Computed values

r2SCAN+rVV10 gives the band of the Si-C stretch of CH3 bonded to Si (mixed with the wag of SiH2 bonded to C and Si; one mode per cell) at the reacting site after the step SiH3CH3(g) → SiH2CH3* + H* (at an adatom and the nearest rest atom (bare Si and bare Si)) on clean Si(111)-2×2 with adatoms (simulation cell of 1.5 nm²) (remark: not checked against measurements; this method's intensities are noisy on Si and Ge, and weak ones by twofold or more; the product may have lower forms) an infrared intensity I_⊥ (per cell, field perpendicular to the surface plane) of 11 km/mol. DFT (PBEsol) predicts that the band of the Si-O stretch of OH bonded to Hf and Si (mixed with the motion of the slab's own bonds; one mode per cell) at the reacting site after the step Hf-O-H* + SiCl4 → Hf-O-SiCl3* + HCl (earlier: HfCl4 binds at O-H and loses Cl as HCl, then H2O replaces the grafted group's Cl with OH, releasing HCl (three times)) on hydroxylated α-cristobalite SiO2(101) (single silanols, 4.9 OH/nm²) (simulation cell of 1.6 nm²) (remark: not checked against measurements; a dipole slope is far from the other methods'; the product may have lower forms) has an infrared intensity I_⊥ (per cell, field perpendicular to the surface plane) of 43 km/mol. DFT (PBEsol) predicts that the band of the antisymmetric C-H stretch of CH3 bonded to N (the higher in wavenumber of 2 such; 3 modes per cell) at the reacting site after the step N-H* + Hf(NMe2)4 → N-Hf(NMe2)3* + HNMe2 on β-Si3N4(0001) (NH2: 6.0 nm⁻², NH: 6.0 nm⁻²) (simulation cell of 1.5 nm²) (remark: not checked against measurements; the product may have lower forms) has an infrared intensity I_⊥ (per cell, field perpendicular to the surface plane) of 4.9 km/mol. DFT (PBEsol) predicts that the band of the antisymmetric deformation of SiH3 bonded to Si (4 modes per cell) at the reacting site after the step Si2H6(g) → SiH3* + SiH3* (at the two atoms of one dimer (bare Si and bare Si)) on otherwise H-terminated Si0.25Ge0.75(001)-(2×1) (simulation cell of 2.5 nm²) (remark: not checked against measurements; the product may have lower forms) has an infrared intensity I_⊥ (per cell, field perpendicular to the surface plane) of 3.1 km/mol. DFT (PBEsol) gives the band of the O-H stretch of hydrogen-bonded OH bonded to two Hf (4 modes per cell) on aminated monoclinic HfO2(001), with 3.8 bridging NH2 and 3.8 bridging OH per nm² (simulation cell of 1.1 nm²) (remark: not checked against measurements) an infrared intensity I_⊥ (per cell, field perpendicular to the surface plane) of 4.6 km/mol.